Crystal, Space group, Theory, net magnetic moment μ [Bohr magnetons per atom]
BaCd2, Imma, r2SCAN+rVV10, 0.00
AgSbTe, #12, r2SCAN+rVV10, 0.00